Calculated properties

Formula  Space group  Functional  Result
cesium superoxide (CsO2)  C2/m  DFT (r2SCAN)  second-order elastic constant C11 35.6 GPa; second-order elastic constant C12 9.6 GPa; second-order elastic constant C13 19.0 GPa; second-order elastic constant C22 28.3 GPa; second-order elastic constant C23 17.4 GPa; second-order elastic constant C33 31.5 GPa
Mg6PtAg3  P21/m  DFT (r2SCAN)  average net Bader charge per Mg atom 1.50 e; average net Bader charge per Pt atom -3.40 e; average net Bader charge per Ag atom -1.88 e
BaCaZn2Ge2  P-3m1  DFT (r2SCAN)  unscreened free-carrier plasma energy ħω_p 1.55 eV; unscreened plasma energy (minimum over polarisation directions) 0.85 eV; ħω of the lowest plasmon 11.46 eV; solar absorptivity of the opaque material 53 %; T_vis of a 10 nm film 23 %; hyperbolic spectral bandwidth Δ(ħω) 0.00 eV
SrCoSbO5  C2/c  r²SCAN+U  distance between the nearest cobalt and oxygen atoms 1.86 Å; distance between the nearest antimony and oxygen atoms 1.96 Å; distance between the nearest strontium and oxygen atoms 2.46 Å
VWF6  R-3  r²SCAN+U  average net Bader charge per V atom 1.74 e; average net Bader charge per W atom 2.71 e; average net Bader charge per F atom -0.74 e
Pt5Ge  C2/m  DFT (r2SCAN)  Pt 5d contribution to N(E_F) in states per eV per Pt atom 0.70; Ge 4s contribution to N(E_F) in states per eV per Ge atom 0.13; Ge 4p contribution to N(E_F) in states per eV per Ge atom 0.15
SrAg2GeSe2S2  C2  DFT (r2SCAN)  pressure coefficient of the band gap dE_g/dP -41.4 meV/GPa; theoretical derivative of the band gap with respect to ln V 1.60 eV; theoretical direct-gap volume deformation potential a_V 2.24 eV; B 38.7 GPa
Ba3Sn4P6  P21/m  hybrid DFT (HSE06)  theoretical energy gap 1.27 eV
Ta2S  Pbcm  DFT (r2SCAN)  Im ε_inter at ħω = 0.5 eV 36; Im ε_inter at ħω = 0.75 eV 37; Im ε_inter at ħω = 1 eV 29; Im ε_inter at ħω = 1.25 eV 25; Im ε_inter at ħω = 1.5 eV 26; Im ε_inter at ħω = 2 eV 24
Sc4Pt5Zn  P4/mmm  DFT (r2SCAN)  average net Bader charge per Sc atom 1.69 e; average net Bader charge per Pt atom -1.46 e; average net Bader charge per Zn atom 0.55 e
Y2NiP  Amm2  DFT (r2SCAN)  net spin moment 0.04 μB/atom
ZrV2Mo  Immm  DFT (r2SCAN)  electronic DOS at the Fermi energy 1.04 per eV per atom
LiY4AgO8  Cmmm  DFT (r2SCAN)  ΔE(VB1–VB2) 0.00 eV
Ca2Au7Sn2  C2/m  DFT (r2SCAN)  real part ε_1 of the complex permittivity for 633 nm light -9.5; dielectric loss factor ε″ at 633 nm wavelength 16
Cs2RbCuF6  Fm-3m  DFT (r2SCAN)  formation energy from the elements -2.58 eV/atom
FrSbF6  R-3  r²SCAN shifted to the HSE06 gap  optical absorption edge at 1 μm⁻¹ (direct transitions only) 8.02 eV; theoretical absorption onset relative to the band gap 0.41 eV; optical absorption edge at 10 μm⁻¹ (direct transitions only) 8.37 eV; optical absorption coefficient for vertical transitions at a wavelength of 589 nm 0.00 per μm; ideal PCE at 0.5 μm absorber thickness (direct transitions only) 0.0 %
BaRuSbO6  P312  DFT (r2SCAN)  ratio of bulk to shear moduli (K/G) 2.44; longitudinal speed of sound 5.28 km/s; transverse speed of sound 2.72 km/s; average acoustic velocity 3.05 km/s; Debye characteristic temperature 364 K; κ_L,min 0.96 W/(m·K)
CaMg3Rh4  P4/mmm  DFT (r2SCAN)  Im ε_inter at ħω = 0.5 eV 56; Im ε_inter at ħω = 0.75 eV 39; Im ε_inter at ħω = 1 eV 23; Im ε_inter at ħω = 1.25 eV 13; Im ε_inter at ħω = 1.5 eV 10; Im ε_inter at ħω = 2 eV 11
Fe2Ir3  R-3m  DFT (r2SCAN)  cell volume per atom 13.5 Å³ per atom
LaNi2GaP  P4/nmm  DFT (r2SCAN)  formation energy from the elements -0.89 eV/atom
RbCdRhBr6  P312  r²SCAN+rVV10  m* of holes parallel to the (001) plane 7.4 m_0; hole mass parallel to the c-axis 7.3 m_0
Y4CPS2  P2/m  DFT (r2SCAN)  second-order elastic constant C11 195 GPa; second-order elastic constant C12 49.2 GPa; second-order elastic constant C13 59.0 GPa; second-order elastic constant C22 195 GPa; second-order elastic constant C23 59.8 GPa; second-order elastic constant C33 174 GPa
C30H34N8O8  P-1  DFT (r2SCAN)  band gap E_g neglecting spin-orbit coupling (r2SCAN) 2.75 eV
vanadium(IV) carbonate (V(CO3)2)  I-42d  hybrid DFT (HSE06)  theoretical energy gap 2.34 eV
Pd5Bi4  C2/m  DFT (r2SCAN)  cell volume per atom 20.8 Å³ per atom
La2Co5B4  C2/m  DFT (r2SCAN)  average net Bader charge per La atom 1.43 e; average net Bader charge per Co atom -0.12 e; average net Bader charge per B atom -0.57 e
Cs3Li2F6  I4/mmm  DFT (r2SCAN)  formation energy from the elements -2.67 eV/atom
Y2Rh3Sn5  Cmc21  DFT (r2SCAN)  formation energy from the elements -0.76 eV/atom
Ag3ZnGa7  C2/m  DFT (r2SCAN)  intensity reflection coefficient at 450 nm 77 %; intensity reflection coefficient at 550 nm 78 %; intensity reflection coefficient at 633 nm 78 %; intensity reflection coefficient at 650 nm 77 %
C11H9CeN2O7  P-1  r²SCAN+rVV10  second-order elastic constant C11 44.7 GPa; second-order elastic constant C12 15.0 GPa; second-order elastic constant C13 26.2 GPa; second-order elastic constant C22 35.6 GPa; second-order elastic constant C23 10.6 GPa; second-order elastic constant C33 77.2 GPa
MnCmGe2O7  Cmme  r²SCAN+U shifted to the HSE06 gap  refractive index n_a at 589 nm 1.95; refractive index along the b axis at 589 nm 2.06; refractive index at 589 nm for light polarized along c 2.04
Cu2BeGeSe4  I-42m  DFT (r2SCAN)  barycentre of the filled part of the Se 4p band referenced to the Fermi energy -4.15 eV